Calculated properties

When GaO6V2 (C2/m) is calculated with optPBE-vdW (remark: doubtful: it includes the strain energy of another functional's geometry), the ΔEf is -2.3 eV atom⁻¹.
When As2HfMgTi2 (I4mm) is calculated with vdW-DF-C09, the ΔEf is -0.7 eV atom⁻¹.